Calculated properties

Zn$_{4}$Ir$_{7}$Ge$_{6}$ (space group Im$\bar{3}$m) was studied in r²SCAN, where its heat of formation equals -0.19 eV atom⁻¹. Within r²SCAN, ScInAl2O6 (space group P2/m) is found to have a heat of formation of -3.06 eV atom⁻¹. Ni$_{2}$GeAs (space group P$\bar{6}$m2) (slab: large) was studied in RPBE, where its RPBE ΔE$_{ads}$(*H) equals 0.01 eV. Sr3Sc2O5F2 (space group I4/mmm) was studied in HSE06, where its heat of formation equals -3.48 eV atom⁻¹. Within r²SCAN, V$_{2}$GaO$_{4}$ (space group I4$_{1}$/amd) is found to have a ρ of 5.36 g/cm^3, a formation energy with respect to competing phases of -24 meV/atom, a cohesive energy of the solid of 5.79 eV atom⁻¹ and a density of states at the Fermi energy of 0.17 per eV per atom. Within r2SCAN+rVV10, GeSi5 (space group C2) is found to have a volume of 22.1 Å³ per atom. Within r²SCAN, AlSi$_{3}$N (space group Cc) is found to have a ρ of 2.60 g/cm^3, a formation energy with respect to competing phases of 540 meV/atom and a cohesive energy of the solid of 4.59 eV atom⁻¹. Ga$_{2}$Nd$_{2}$CaO$_{7}$ (space group Cmc2$_{1}$) was studied in r²SCAN, where its bulk modulus B equals 167 GPa. Within r2SCAN+rVV10, neutral V$_\text{Te}$ in Ir$_{2}$TeS$_{3}$ (space group Pnma) is found to have a ΔM$_{tot}$ per vacancy of 0.00 μ_B. Within r²SCAN, the Ho-Pd-Ga compound HoPdGa2 (space group Cmcm, #63) is found to have a volume of 18.0 Å³ per atom. CaTeF$_{6}$ (space group R3m) was studied in r2SCAN0, where its heat of formation equals -2.92 eV atom⁻¹. Within r2SCAN+rVV10, ZnZr$_{5}$Sb$_{2}$ (space group Cmcm) is found to have a volume of 21.6 Å³ per atom.